Simulation summary

At the DD-PBE0 + transition-state theory with r2SCAN prefactors level, an O vacancy in amorphous In-Ga-Zn oxide (In:Ga:Zn = 2:3:1) (174-atom sample no. 3) (remark: a learned potential made the glass; not checked against measurements) shows a log10 of the defect's diffusivity in cm²/s (charge +2, at 100 °C) of -20.9, a log10 of the defect's diffusivity in cm²/s (charge +2, at 200 °C) of -16.9, a log10 of the defect's diffusivity in cm²/s (charge +2, at 300 °C) of -14.5 and a log10 of the defect's diffusivity in cm²/s (charge +2, at 400 °C) of -12.8.
At the rev-vdW-DF2 level, Al(CH3CH(CH2)CH3)F(ads) on RhAl(110) (Al/Rh-terminated) shows a shortest bond from adsorbate Al to surface Rh of 2.54 Å, a shortest bond from adsorbate Al to surface Al of 2.73 Å, a shortest bond from adsorbate F to surface Al of 1.94 Å, a Al-C bond length within the adsorbate of 1.97 Å, a longest C-C bond length within the adsorbate of 1.54 Å and a Al-F bond length within the adsorbate of 1.82 Å.